Compound; Case; Method; Remark; Result
P42/nmc HfO2 containing 6.25 cation% La, compensating O vacancies on 1.56% and further uncompensated O vacancies on 3.12% of the O sites; 0 GPa, Hf30La2O61 quasirandom supercell, single configuration; r2SCAN+rVV10; "not checked against measurements; the tetragonal cell is distorted, and is tetragonal only on average"; orientationally averaged ε_∞ 5.07
single Cu impurity atom in a borosilicate glass of composition four B to 15 Si; charge state +1, E_F at midgap, averaged over the lowest-energy site of each cell; r2SCAN; "not checked against measurements; the glass is a bond-switching model"; "solution energy with bulk copper as the reference state 2.09 eV; insertion energy relative to an isolated Cu atom -1.81 eV"
amorphous In-Ga oxide (In:Ga = 3:1); "In atom (bonded to 5 O; 3.60 Å from the defect) at an O vacancy holding two H (charge +2; as one H on metal and a hydroxyl; the missing O was bonded to 1 In and 2 Ga; nearest metals Ga at 1.7 Å, Ga at 2.2 Å, In at 2.4 Å, In at 3.2 Å and Ga at 3.4 Å)"; r2SCAN; "not checked against measurements; a learned potential made the glass; includes a lasting rearrangement of the glass; without the cell's charged background, about 0.2 eV higher per unit of positive charge; with the core hole its sign may differ"; "initial-state In 1s core-level shift (CLS) from the mean In binding energy in the defect-free film -0.13 eV; In 1s BE shift (initial state only, same atom, defective minus pristine) 0.22 eV"
transfer of one hydrogen atom from NH3* to the surface, leaving NH2*, on Ru(0001) initially covered with 1.9 Cp rings/nm²; periodic surface cell of 1.59 square nanometres; harmonic transition-state theory on rev-vdW-DF2; "this method missed its lab check on clean surfaces' barriers; any barrier to entering the layer is left out"; log10(s_r) at 300 °C, with s_r the reactive sticking coefficient without blocking by the layer -3.7